{"compound": "monoclinic Br4C", "space_group": "C2/c", "system": "under an applied pressure of 4 GPa", "method": "rVV10", "lowest optical phonon at the zone centre (negative if imaginary) [cm⁻¹]": 23.49}
{"compound": "Hg4SeTe4Zn", "space_group": "Imm2", "method": "Stillinger-Weber (force field)", "lowest optical phonon at the zone centre (negative if imaginary) [cm⁻¹]": 29.75}
{"compound": "CdHgSSe", "space_group": "P3m1", "system": "-1.6% biaxial strain in the (0001) plane", "method": "DFT (r2SCAN)", "lowest optical phonon at the zone centre (negative if imaginary) [cm⁻¹]": 25.21}
{"compound": "CSn", "space_group": "P6_3mc", "method": "DFT-PBEsol", "lowest optical phonon at the zone centre (negative if imaginary) [cm⁻¹]": 75.14}
{"compound": "Al2FeRh3", "space_group": "P4/mmm", "method": "DFT-PBEsol", "lowest optical phonon at the zone centre (negative if imaginary) [cm⁻¹]": 118.6}
{"compound": "AlHfNiPd", "space_group": "F-43m", "method": "hybrid DFT (HSE06)", "lowest optical phonon at the zone centre (negative if imaginary) [cm⁻¹]": 67.09}
{"compound": "Ca3Ga3PdSn2", "space_group": "P-62m", "method": "PET-MAD-S 1.6 (machine-learned potential)", "lowest optical phonon at the zone centre (negative if imaginary) [cm⁻¹]": 68.89}
{"compound": "GeTaV", "space_group": "I4/mmm", "method": "SevenNet-l3i5 (machine-learned potential)", "lowest optical phonon at the zone centre (negative if imaginary) [cm⁻¹]": 80.89}
{"compound": "CdNPb2Sb", "space_group": "P4/mmm", "method": "PET-OMat-S (machine-learned potential)", "lowest optical phonon at the zone centre (negative if imaginary) [cm⁻¹]": -172.8}
{"compound": "Al2Au2Cd2Sr", "space_group": "R-3m", "method": "hybrid DFT (HSE06)", "lowest optical phonon at the zone centre (negative if imaginary) [cm⁻¹]": 47.01}
{"compound": "BiPt16Zr", "space_group": "C2/m", "method": "DFT-PBEsol", "lowest optical phonon at the zone centre (negative if imaginary) [cm⁻¹]": 69.27}
{"compound": "Al2Bi3Lu3N", "space_group": "Fmm2", "method": "PET-MAD-S 1.6 (machine-learned potential)", "lowest optical phonon at the zone centre (negative if imaginary) [cm⁻¹]": -44.86}